Simulation summary

DFT-HSE06 run on Hf6In3Nb2V in Cmmm, no. 65 (remark: doubtful) finished: E_form = -0.2 eV atom⁻¹
DFT-r2SCAN run on Cl3PZn3 in Pm, no. 6 finished: lowest Γ-point phonon frequency excluding acoustic modes (imaginary reported as negative) = 54.23 cm-1, ⟨ε_∞⟩ = 3.998, n_avg (long-wavelength limit, mean over directions) = 2.000
DFT-HSE06 run on Ga3AlSbAs3 in Pmm2 finished: E_form = -0.4 eV atom⁻¹
DFT-PBEsol run on CoLa2MnSi6 in Amm2, no. 38 (remark: doubtful: it relaxed to a cell whose proportions differ from the given one's by over 8%) finished: DOS near E_F (about ±0.4 eV) = 0.465 states/eV per atom, shear modulus (VRH average) = 72.70 GPa, Young's modulus (Voigt–Reuss–Hill average) = 181.7 GPa, highest Gamma-point phonon wavenumber of the calculated cell = 401.5 cm-1, alloy formation enthalpy from the I4mm parent compounds LaMnSi3 and LaCoSi3 = -6.584 meV/atom, polycrystalline Poisson's ratio ν (Hill average) = 0.250
PBEsol+D3 run on KLaS2 in R-3m, +3% uniaxial strain along [1-100], other dimensions held (remark: without LO-TO splitting) finished: ω_max(Γ) = 235 cm-1
DFT-r2SCAN run on Al2O3 in R3m, +3% biaxial strain in the (0001) plane finished: lowest Γ-point phonon frequency excluding acoustic modes (imaginary reported as negative) = 222.6 cm-1, mean κ_lat (T = 300 K) = 13.79 W m-1 K-1, κ_lat ⊥ c at 300 K = 13.03 W m-1 K-1, lattice thermal conductivity κ_L along c at 300 K = 15.32 W m-1 K-1, directionally averaged lattice thermal conductivity at 300 K without isotope scattering = 13.80 W m-1 K-1 [measured: unstrained Al2O3 (corundum, R-3c): thermal conductivity = 0.3 W/(cm K), or 30 W/(m K) (in the basal plane, 298 K), thermal conductivity = 0.33 W/(cm K) (along c, 298 K); unstrained Al2O3 (trigonal, R-3c): thermal conductivity = 35 W/(m K)]
DFT-PBEsol run on C5Mo2W3 in P-6m2, no. 187 (remark: without LO-TO splitting) finished: ω_max(Γ) = 745 cm-1
MACE-MPA-0 (machine-learned potential) run on FeNi10Pt in C2/m, no. 12 finished: E_form = 0.0 eV atom⁻¹
PBEsol+D3(BJ) run on AlInSe2 in Cc, no. 9 (remark: doubtful: it includes the strain energy of another functional's geometry) finished: E_form = -0.5 eV atom⁻¹
GFN1-xTB (tight binding) run on As2B4PSb in R3m, no. 160 finished: elastic constant C13 = 58.03 GPa, elastic constant C33 = 335.6 GPa, elastic constant C44 = 99.97 GPa, polycrystalline Poisson's ratio ν (Hill average) = 0.195, Vickers hardness (empirical model) = 17.24 GPa, longitudinal wave speed c_L in a polycrystal = 7.561 km s⁻¹
DFT-HSE06 run on InNO2Zn2 in Cmc21, no. 36 finished: calculated lowest direct bandgap = 1.679 eV
DFT-HSE06 run on BiLi3O9Ta2 in P-3m1, no. 164 finished: crystallographic density D_x = 6.472 g/cm3, avg. NN distance r_NN = 2.030 Å, a-axis length = 5.549 Å, c = 7.080 Å, average Li-site bond length (12 nearest neighbors) = 2.755 Å
r2SCAN+rVV10 run on O2Pd in P-3m1, no. 164 finished: CBM effective mass = 0.70 m_0
PET-OMAD-S (machine-learned potential) run on gamma′-AlPt3, biaxially strained by -3.6% in the (001) plane, cell otherwise fixed finished: lowest Γ-point phonon frequency excluding acoustic modes (imaginary reported as negative) = 127.6 cm-1
r2SCAN+D3(BJ) run on Cd2HgSSeTe in C2, no. 5 finished: CBM effective mass = 0.06 m_0
DFT-PBEsol run on Cu2Al2S3Te in C2, +0.75% biaxial strain in the (100) plane (remark: doubtful) finished: ⟨ε_∞⟩ = 7.929, n_avg (long-wavelength limit, mean over directions) = 2.816
r2SCAN+SOC run on ZrTi2Al2 in P4/mbm finished: cell volume per atom = 18 A^3/atom
M06 run on MgO3Si in R3c, no. 161, pressure: 6 GPa finished: calculated band gap = 8.9 eV [measured: MgO3Si (enstatite, Pbca) at ambient pressure: band gap = 8.8 eV (300 K, normal-incidence specular reflectance)]
DFT-r2SCAN run on AlNY3 in Pm-3m, no. 221, +1.6% equibiaxial strain in (111) finished: ab-plane electron-phonon resistivity at 300 K = 27.36 μΩ cm, c-axis electron-phonon resistivity at 300 K = 26.87 μΩ cm, electron-phonon interaction constant lambda = 0.228, electron MFP at 300 K = 8.712 nm
DFT-r2SCAN run on BeZnSeTe in Pmm2, +3.6% uniaxial strain along [001] finished: mean κ_lat (T = 300 K) = 16.38 W m-1 K-1, directionally averaged lattice thermal conductivity at 300 K without isotope scattering = 17.57 W m-1 K-1
DFT-r2SCAN run on W2RhCuAl8 in P312 finished: cell volume per atom = 15 A^3/atom
DFT-HSE06 run on CaGa2Zn in R-3m, no. 166 finished: DOS near E_F (about ±0.2 eV) = 0.297 states/eV per atom, average v_F = 8.659 10⁵ m/s, shear modulus (VRH average) = 31.67 GPa, Young's modulus (Voigt–Reuss–Hill average) = 77.84 GPa, elastic constant C11 = 109.5 GPa, elastic constant C12 = 28.05 GPa
DFT-HSE06 run on RhV in Cmmm, no. 65 (remark: without LO-TO splitting) finished: ω_max(Γ) = 367 cm-1
MACE-MPA-0 (machine-learned potential) run on Co3IrPt8 in C2/m finished: S-wave velocity of the polycrystalline material = 2.277 km s⁻¹, Debye temperature Θ_D from the average sound velocity = 311.6 K